amorphous In-Zn oxide (In:Zn = 1:3), Zn atom (bonded to 4 O at 1.91 to 2.05 Å), defect-free, quenched sample 2 / r²SCAN (remark: such values missed their lab check; a learned potential made the glass) / quadrupole coupling C_Q of ⁶⁷Zn -19.2 MHz / field-gradient asymmetry η 0.63
amorphous InGaZnO4 (cooled at 3 K/ps), Zn atom (bonded to 5 O; 3.83 Å from the defect) at an O vacancy holding two H (charge 0; as two H on metals; the missing O was bonded to 3 In and 1 Zn; nearest metals Zn at 1.9 Å, In at 2.2 Å, In at 2.2 Å, In at 2.3 Å and Ga at 3.1 Å) / r²SCAN (remark: such values missed their lab check; a learned potential made the glass) / quadrupole coupling C_Q of ⁶⁷Zn -23.7 MHz / field-gradient asymmetry η 0.55
amorphous oxide with a metal composition of In:Ga:Zn = 3:1:2, Zn atom (bonded to 4 O; 3.38 Å from the defect) at an O vacancy holding two H (charge +2; as one H on metal and a hydroxyl; the missing O was bonded to 2 In and 1 Ga; nearest metals In at 2.1 Å, In at 2.4 Å, Ga at 2.4 Å, Ga at 3.2 Å and Zn at 3.5 Å) / HSE06 on r²SCAN geometries (remark: such values missed their lab check; a learned potential made the glass; the sign means little, as η is near 1) / quadrupole coupling C_Q of ⁶⁷Zn -39.8 MHz
amorphous oxide with a metal composition of In:Ga:Zn = 4:2:3, Zn atom (bonded to 4 O at 1.88 to 1.99 Å), defect-free, quenched sample 4 / r²SCAN with semicore states (remark: such values missed their lab check; a learned potential made the glass) / quadrupole coupling C_Q of ⁶⁷Zn -24.1 MHz
amorphous In-Zn mixed oxide with a molar In-to-Zn ratio of 1:2, Zn atom (bonded to 5 O at 1.99 to 2.20 Å), defect-free, quenched sample 1 / r²SCAN with semicore states (remark: such values missed their lab check; a learned potential made the glass) / quadrupole coupling C_Q of ⁶⁷Zn 7.4 MHz
amorphous oxide with a metal composition of In:Ga:Zn = 2:1:2, Zn atom (bonded to 4 O; 2.49 Å from the defect) at interstitial H (charge +1; as a hydroxyl; nearest metals Zn at 2.5 Å, Zn at 2.5 Å, Zn at 2.5 Å, In at 2.6 Å and In at 2.7 Å) / HSE06 on r²SCAN geometries (remark: such values missed their lab check; a learned potential made the glass; the structure isn't a minimum in HSE06) / quadrupole coupling C_Q of ⁶⁷Zn -11.4 MHz
amorphous oxide with a metal composition of In:Ga:Zn = 2:1:3, Zn atom (bonded to 4 O; 3.52 Å from the defect) at an O vacancy holding one H (charge +1; as H on metal; the missing O was bonded to 2 In and 1 Zn; nearest metals Zn at 1.8 Å, In at 2.0 Å, In at 2.3 Å, In at 3.3 Å and Zn at 3.5 Å) / HSE06 on r²SCAN geometries (remark: such values missed their lab check; a learned potential made the glass) / quadrupole coupling C_Q of ⁶⁷Zn 23.9 MHz
amorphous Ga-Zn mixed oxide with a molar Ga-to-Zn ratio of 1:5, Zn atom (bonded to 5 O; 3.81 Å from the defect) at an O vacancy holding one H (charge -1; as H on metal; the missing O was bonded to 4 Zn; nearest metals Zn at 1.4 Å, Zn at 1.6 Å, Zn at 1.8 Å, Zn at 2.2 Å and Zn at 3.6 Å) / LAK on r²SCAN geometries (remark: such values missed their lab check; a learned potential made the glass; metals trap two of the electrons, and in HSE06 such forms are almost never as stable as charge +1) / quadrupole coupling C_Q of ⁶⁷Zn -12.5 MHz
amorphous In-Zn mixed oxide with a molar In-to-Zn ratio of 1:1, Zn atom (bonded to 4 O at 1.87 to 2.19 Å), defect-free, quenched sample 1 / HSE06 on r²SCAN geometries (remark: such values missed their lab check; a learned potential made the glass) / quadrupole coupling C_Q of ⁶⁷Zn -35.9 MHz
amorphous In-Ga-Zn oxide (In:Ga:Zn = 1:1:2), Zn atom (bonded to 4 O at 1.96 to 2.00 Å), defect-free, quenched sample 3 / r²SCAN with semicore states (remark: such values missed their lab check; a learned potential made the glass) / quadrupole coupling C_Q of ⁶⁷Zn -16.6 MHz
amorphous In-Ga-Zn oxide (In:Ga:Zn = 1:1:4), Zn atom (bonded to 4 O; to 5 O without the defect; 2.64 Å from the defect) at an O vacancy (charge +2; the missing O was bonded to 1 In, 1 Ga and 2 Zn; nearest metals Ga at 2.0 Å, Zn at 2.1 Å, Zn at 2.6 Å, In at 2.7 Å and Zn at 3.2 Å) / HSE06 on r²SCAN geometries (remark: such values missed their lab check; a learned potential made the glass; includes a lasting rearrangement of the glass) / quadrupole coupling C_Q of ⁶⁷Zn -18.3 MHz
amorphous oxide with a metal composition of In:Ga:Zn = 1:3:6, Zn atom (neighbours O at 1.97, 2.04 and 2.12 Å; H at 1.58 Å; nearest metal Zn at 2.78 Å; 1.58 Å from the defect) at an O vacancy holding two H (charge 0; as two H on metals; the missing O was bonded to 1 Ga and 3 Zn; nearest metals Ga at 1.9 Å, Zn at 2.0 Å, Zn at 2.0 Å, Zn at 2.3 Å and Ga at 3.4 Å) / r²SCAN (remark: such values missed their lab check; a learned potential made the glass; the sign means little, as η is near 1) / quadrupole coupling C_Q of ⁶⁷Zn 34.4 MHz / field-gradient asymmetry η 0.87